Task: estimate the TASK result for a near-interface V_P at the Al2O3/InP(001) interface, In-terminated (8.0 Å deep in InP, measured from interface 1 (upper cation-terminated (001) face of InP against Al2O3), 4 In neighbours) (remark: one site in one model; the same calculation in HSE06 missed its lab check).
Answer: (+1/-1) charge transition level above the VBM of InP 0.76 eV

Q: What does TASK give for a dangling-bond center P2O≡In• near the interface between HfO2 and an In-terminated InP(001) substrate (interface 2: InP(001)/HfO2, lower InP face, cation termination, 1.0 Å into InP) (remark: one site in one model; a metastable level in HSE06; the carrier is trapped on other atoms nearby; a charge may be bound only by the small cell; the same calculation in HSE06 failed its lab check on Si and SiC)?
A: The (0/-1) charge transition level above the VBM of InP is 1.64 eV.